First-principles data

When K2Na2SiCN4 [Cm] is calculated with PBEsol (remark: doubtful: the cell and its end members may not have kept one structure), the mixing enthalpy with respect to C2/m K4SiCN4 and C2/m Na4SiCN4 is 40.79 meV/atom.